Computed values

According to r2SCAN+U, Cu₁₁O₂(AsO₄)₆ [P1̄, #2] has a mean free path at which the normalized cumulative κph reaches 0.5 at 300 K in r²SCAN+U BTE calculations of 40.4 nm and a r2SCAN+U BTE 4ph share of heat-carrying phonon scattering at T = 300 K of 14.5 %. At the r2SCAN+U level, the zirconium tungsten oxide ZrWO₄ [I4₁/amd, #141] shows a mean free path at which the normalized cumulative κph reaches 0.5 at 300 K in r²SCAN+U BTE calculations of 30.1 nm, a r2SCAN+U BTE 4ph share of heat-carrying phonon scattering at T = 300 K of 4.0 % and an enhancement of lattice thermal conductivity by isotopic purification at 300 K (r2SCAN+U) of 0.49 %. At the r2SCAN+U level, orthorhombic yttrium chromite shows a mean free path at which the normalized cumulative κph reaches 0.5 at 300 K in r²SCAN+U BTE calculations of 64.0 nm, a r2SCAN+U BTE 4ph share of heat-carrying phonon scattering at T = 300 K of 5.6 % and an enhancement of lattice thermal conductivity by isotopic purification at 300 K (r2SCAN+U) of 0.3 %. At the r2SCAN+U level, the strontium nickel fluoride SrNi₂F₆ [P3̄1m, #162] shows a mean free path at which the normalized cumulative κph reaches 0.5 at 300 K in r²SCAN+U BTE calculations of 20.9 nm and a r2SCAN+U BTE 4ph share of heat-carrying phonon scattering at T = 300 K of 9.5 %. At the r2SCAN+U level, the manganese zirconium oxide MnZrO₃ [R3c, #161] shows a mean free path at which the normalized cumulative κph reaches 0.5 at 300 K in r²SCAN+U BTE calculations of 47.8 nm and a r2SCAN+U BTE 4ph share of heat-carrying phonon scattering at T = 300 K of 7.0 %. According to r2SCAN+U, SrCu(TeO₃)₂ [C2/c, #15] has a mean free path at which the normalized cumulative κph reaches 0.5 at 300 K in r²SCAN+U BTE calculations of 13.3 nm and a r2SCAN+U BTE 4ph share of heat-carrying phonon scattering at T = 300 K of 10.4 %. At the r2SCAN+U level, the zirconium molybdenum oxide Zr₂MoO₆ [P1̄, #2] shows a mean free path at which the normalized cumulative κph reaches 0.5 at 300 K in r²SCAN+U BTE calculations of 52.1 nm, a r2SCAN+U BTE 4ph share of heat-carrying phonon scattering at T = 300 K of 2.0 % and an enhancement of lattice thermal conductivity by isotopic purification at 300 K (r2SCAN+U) of 2.2 %. At the r2SCAN+U level, nickel gallate [Imma, #74] shows a mean free path at which the normalized cumulative κph reaches 0.5 at 300 K in r²SCAN+U BTE calculations of 247.9 nm, a r2SCAN+U BTE 4ph share of heat-carrying phonon scattering at T = 300 K of 3.0 % and an enhancement of lattice thermal conductivity by isotopic purification at 300 K (r2SCAN+U) of 1.6 %.